1. V₂PdN in R3m, No. 160: r2SCAN electric field gradient Vzz at N 0.14 ×10²¹ V/m², asymmetry parameter η of the N EFG tensor 0.00, magnitude of CQ(N) 0.071 MHz, highest pure quadrupole resonance frequency of nitrogen 0.054 MHz
2. C26H36NiO4P2 in P-1: r2SCAN+rVV10 dNN(H–C) 1.08 Å, dNN(C–O) 1.26 Å, dNN(C–C) 1.39 Å, dNN(C–P) 1.81 Å, dNN(Ni–O) 2.02 Å
3. 1H-CaAlSi: r2SCAN ε1 at 633 nm 6.5, optical dielectric constant (imaginary part, 633 nm) 7.5
4. TaF₅ in Cc, No. 9: r2SCAN+rVV10 electric field gradient Vzz at Ta 53.6 ×10²¹ V/m², asymmetry parameter η of the Ta EFG tensor 0.05, magnitude of CQ(Ta) 4107 MHz, highest pure quadrupole resonance frequency of tantalum 880 MHz
5. ScHfCo₄ in F-43m, No. 216: r2SCAN imaginary part of the dielectric constant due to interband transitions at 0.5 eV 49, imaginary part of the dielectric constant due to interband transitions at 0.75 eV 52, imaginary part of the dielectric constant due to interband transitions at 1 eV 48, imaginary part of the dielectric constant due to interband transitions at 1.25 eV 43, imaginary part of the dielectric constant due to interband transitions at 1.5 eV 35, imaginary part of the dielectric constant due to interband transitions at 2 eV 28
6. Ce₂Co₂Ge₂C in C2/m, No. 12: r2SCAN volume 17 Å³ per atom
7. YbPdGe₂ in Immm, No. 71: r2SCAN reflectance at 450 nm 48 %, reflectance at 550 nm 52 %, reflectance at 633 nm 54 %, reflectance at 650 nm 54 %
8. Rb₂CaCuF₆ in P4/mmm, No. 123: r2SCAN+U dNN(Cu–F) 1.95 Å, dNN(Ca–F) 2.22 Å, dNN(Rb–F) 2.95 Å
9. HfTaSe₄ in C2/m, No. 12: r2SCAN+rVV10 Hf 5d orbital occupancy per atom 2.8, Ta 5d orbital occupancy per atom 3.7, Se 4p orbital occupancy per atom 4.4, occupied Se 4p band center relative to the Fermi level -3.60 eV
10. AgBiP2S6 in P-1: r2SCAN+rVV10 mean atoms-in-molecules (AIM) basin volume for Ag 20.6 Å3, mean atoms-in-molecules (AIM) basin volume for Bi 21.8 Å3, mean atoms-in-molecules (AIM) basin volume for P 10.8 Å3, mean atoms-in-molecules (AIM) basin volume for S 25.9 Å3
11. C₁₄H₁₂N₂O₈ in P-1, No. 2: r2SCAN+rVV10 E_above_hull 195 meV/atom, E_coh per atom 5.16 eV atom⁻¹, density 1.77 g cm⁻³
12. K₂PbSnTe₄ in I-42m, No. 121: r2SCAN+rVV10 energy separation ΔE to the next valence band 0.72 eV
13. AcCoSn2 in Cmcm: r2SCAN net magnetic moment μ 0.0 Bohr magnetons per atom
14. CeInCl₄ in C2/c, No. 15: HSE06 largest sphere-integrated Ce moment magnitude 0.98 μ_B
15. TlBiCl₄ in C2/c, No. 15: r2SCAN+rVV10 energy separation ΔE to the next valence band 0.21 eV
16. C₂₄H₂₄CuN₆O₈S₂ in P-1, No. 2: r2SCAN+rVV10 second-order elastic constant C44 11.0 GPa, second-order elastic constant C55 20.1 GPa, second-order elastic constant C66 9.2 GPa, second-order elastic constant C14 2.1 GPa, second-order elastic constant C15 -6.1 GPa, second-order elastic constant C16 -2.9 GPa
17. TaNi4Pt in F-43m: r2SCAN unscreened Drude plasma energy 3.27 eV, lowest-energy plasmon 17.33 eV, Q_LSP (−ε′/ε″) at 633 nm 0.18, solar absorptance of an opaque sample 36 %, fraction of daylight transmitted by a 10-nm-thick film 20 %, average imaginary part of the interband relative permittivity (800–2500 nm) 67
18. Ca₃PbSe₄ in Cmmm, No. 65: r2SCAN+rVV10 volume 27 Å³ per atom
19. Pt₂ZrO₆ in P-31m, No. 162: r2SCAN Pt 5d orbital occupancy per atom 7.6, centre of gravity of the occupied Pt 5d states with respect to the top of the valence band -3.76 eV, Zr 4d orbital occupancy per atom 1.7, centre of gravity of the occupied Zr 4d states with respect to the top of the valence band -4.05 eV, O 2p orbital occupancy per atom 4.9, centre of gravity of the occupied O 2p states with respect to the top of the valence band -3.77 eV
20. CaYbNi₄Ge₂ in P-6m2, No. 187: r2SCAN imaginary part of the dielectric constant due to interband transitions at 0.5 eV 69, imaginary part of the dielectric constant due to interband transitions at 0.75 eV 23, imaginary part of the dielectric constant due to interband transitions at 1 eV 14, imaginary part of the dielectric constant due to interband transitions at 1.25 eV 12, imaginary part of the dielectric constant due to interband transitions at 1.5 eV 15, imaginary part of the dielectric constant due to interband transitions at 2 eV 9.2
21. La₈CoCu₂ in C2/m, No. 12: r2SCAN dNN(La–Cu) 2.90 Å, dNN(La–Co) 3.07 Å
22. C₈H₁₇Cl₄N₃O₄Sn in Ima2, No. 46: r2SCAN+rVV10 shifted to the HSE06 gap energy at which direct absorption first reaches 1 per micrometre 5.22 eV, theoretical blueshift of the absorption onset from the bandgap 0.10 eV, energy at which direct absorption first reaches 10 per micrometre 6.21 eV, α at 589 nm (direct transitions only) 0.00 per μm, photovoltaic efficiency limit of a 0.5 μm film from direct optical transitions 0.0 %
23. Ce₆WO₁₂ in R-3, No. 148: r2SCAN+U plasma frequency 0.17 eV, vF,rms 0.11 ×10⁵ m/s, ρλ 202 ×10⁻¹⁶ Ω m², lowest Drude plasma frequency 0.14 eV, ωp,max 0.19 eV, best-axis ρλ 174 ×10⁻¹⁶ Ω m²
24. SbTe₅ in P2/m, No. 10: r2SCAN+rVV10 ε1 at 633 nm -28, optical dielectric constant (imaginary part, 633 nm) 24